Computed values

Formula & Symmetry & Case & Method & Remark & Result \\
\hline
hexagonal MoTe$_{2}$ & P-6m2, no. 187 & positive charge carriers (holes) & r2SCAN with spin–orbit coupling & The undoped crystal's own electrons and holes change the coefficient by 10 μV/K or more up to 10¹⁹ per cm³ at 900 K, and the second set's often at heavier doping and lower temperature too. Those values hang on the gap, and on giving electrons and holes the same relaxation time. r2SCAN usually makes a gap too narrow. HSE06 gives these bands a gap of 1.17 eV & Seebeck coefficient at 900 K (doping 1e+19 per cm³) 502 μV/K; Seebeck coefficient at 900 K (doping 1e+20 per cm³) 355 μV/K; Seebeck coefficient at 900 K (doping 1e+21 per cm³) 177 μV/K \\
tetragonal Al$_{4}$BaSb$_{2}$O$_{12}$ & I4/m, no. 87 & positive charge carriers (holes) & r2SCAN with spin–orbit coupling & - & Seebeck coefficient at 900 K (doping 1e+18 per cm³) 722 μV/K; Seebeck coefficient at 900 K (doping 1e+19 per cm³) 524 μV/K; Seebeck coefficient at 900 K (doping 1e+20 per cm³) 326 μV/K; Seebeck coefficient at 900 K (doping 1e+21 per cm³) 137 μV/K \\
MgHg3Se4 & I-42m & holes & r2SCAN with spin–orbit coupling & The undoped crystal's own electrons and holes change the coefficient by 10 μV/K or more up to 10¹⁹ per cm³ at 600 K and up to 10²⁰ at 900 K, and the second set's often at heavier doping and lower temperature too. Those values, of which some even have their sign reversed, hang on the gap, and on giving electrons and holes the same relaxation time. r2SCAN usually makes a gap too narrow. HSE06 gives these bands a gap of 0.69 eV & Seebeck coefficient at 900 K (doping 1e+18 per cm³) -111 μV/K; Seebeck coefficient at 900 K (doping 1e+19 per cm³) 79 μV/K; Seebeck coefficient at 900 K (doping 1e+20 per cm³) 292 μV/K; Seebeck coefficient at 900 K (doping 1e+21 per cm³) 142 μV/K \\
AgHg2GaS4 & I-42m & electrons & r2SCAN with spin–orbit coupling & The undoped crystal's own electrons and holes change the coefficient by 10 μV/K or more up to 10¹⁸ per cm³ at 900 K, and the second set's often at heavier doping and lower temperature too. Those values hang on the gap, and on giving electrons and holes the same relaxation time. r2SCAN usually makes a gap too narrow. HSE06 gives these bands a gap of 1.20 eV & Seebeck coefficient at 900 K (doping 1e+18 per cm³) -229 μV/K; Seebeck coefficient at 900 K (doping 1e+19 per cm³) -171 μV/K; Seebeck coefficient at 900 K (doping 1e+20 per cm³) -67 μV/K \\
orthorhombic Ta$_{2}$SrBaO$_{7}$ & Immm, no. 71 & electrons as charge carriers & HSE06 with spin–orbit coupling & - & Seebeck coefficient at 900 K (doping 1e+18 per cm³) -609 μV/K; Seebeck coefficient at 900 K (doping 1e+19 per cm³) -411 μV/K; Seebeck coefficient at 900 K (doping 1e+20 per cm³) -219 μV/K; Seebeck coefficient at 900 K (doping 1e+21 per cm³) -59 μV/K \\
BaPdF4 & I4/mcm & electrons & HSE06 with spin–orbit coupling & - & Seebeck coefficient at 900 K (doping 1e+18 per cm³) -768 μV/K; Seebeck coefficient at 900 K (doping 1e+19 per cm³) -569 μV/K; Seebeck coefficient at 900 K (doping 1e+20 per cm³) -371 μV/K; Seebeck coefficient at 900 K (doping 1e+21 per cm³) -177 μV/K \\
monoclinic CdGeAsP & Cc, no. 9 & electrons as charge carriers & HSE06 with spin–orbit coupling & - & Seebeck coefficient at 900 K (doping 1e+18 per cm³) -332 μV/K; Seebeck coefficient at 900 K (doping 1e+19 per cm³) -167 μV/K; Seebeck coefficient at 900 K (doping 1e+20 per cm³) -133 μV/K \\
triclinic ScPSe$_{4}$ & P-1, no. 2 & positive charge carriers (holes) & HSE06 with spin–orbit coupling & - & Seebeck coefficient at 900 K (doping 1e+18 per cm³) 718 μV/K; Seebeck coefficient at 900 K (doping 1e+19 per cm³) 519 μV/K; Seebeck coefficient at 900 K (doping 1e+20 per cm³) 322 μV/K; Seebeck coefficient at 900 K (doping 1e+21 per cm³) 132 μV/K \\